Simulation summary

V_O filled by two H in amorphous In-Ga-Zn-O, In:Ga:Zn = 4:2:3, mean of the values at the individual sites by DD-PBE0 + transition-state theory with r²SCAN prefactors (remark: a learned potential made the glass; not checked against measurements; in r2SCAN it would probably ionise first at some sites) => log10 rate constant (s⁻¹) at 100 °C for M–H → M′–H transfer over the lowest barrier, q = 0 4.3, log10 rate constant (s⁻¹) at 250 °C for M–H → M′–H transfer over the lowest barrier, q = 0 6.8, log10 rate constant (s⁻¹) at 400 °C for M–H → M′–H transfer over the lowest barrier, q = 0 7.7
single H trapped at an O vacancy in amorphous Ga–Zn–O with an Ga:Zn cation ratio of 2:1, mean of the values at the individual sites by r²SCAN + transition-state theory (remark: a learned potential made the glass; not checked against measurements) => log₁₀ Γ (Γ in s⁻¹), minimum-barrier hop from metal-bonded H to hydroxyl, charge +1, T = 100 °C -3.2, log₁₀ Γ (Γ in s⁻¹), minimum-barrier hop from metal-bonded H to hydroxyl, charge +1, T = 250 °C 1.4, log₁₀ Γ (Γ in s⁻¹), minimum-barrier hop from metal-bonded H to hydroxyl, charge +1, T = 400 °C 4.0